Within rev-vdW-DF2, the reaction Mo((CH3)3CNH)(NH2)* → Mo((CH3)3CN)(NH2)* + H* on Mo/N-terminated β-Mo2N(001) (remark: the barrier may be too low, as DFT didn't follow the whole path) is found to have a length of the breaking N-H bond in the transition state of 1.43 Å, a ν‡ (magnitude of the imaginary frequency, fixed slab) of 1256 cm⁻¹, a q_ads(TS), net Bader charge of -0.52 e and a change in forward activation energy on including zero-point energy of -0.18 eV.